DFT results

Task: estimate the r²SCAN result for ZrRhPtZn [I-4m2].
Answer: nearest-neighbour bond length d(Rh–Zn) 2.77 Å, nearest-neighbour bond length d(Zr–Pt) 2.77 Å and nearest-neighbour bond length d(Zr–Rh) 2.77 Å

Q: What does r²SCAN give for Ca3Ir4Sn4 [I-43m]?
A: The rigidity modulus is 28.5 GPa, the Young's modulus is 78.8 GPa, the negative ratio of transverse to axial strain is 0.38, the crystallographic density Dx is 8.83 g cm⁻³, the bulk modulus (K) is 111 GPa and the AU is 0.71.

Task: estimate the r²SCAN result for calcium bichromate [P21].
Answer: conduction-band effective mass 19.00 m_0

Q: What does r²SCAN give for HoAsS [Pnma]?
A: The DOS(EF) is 0.007 per eV per atom.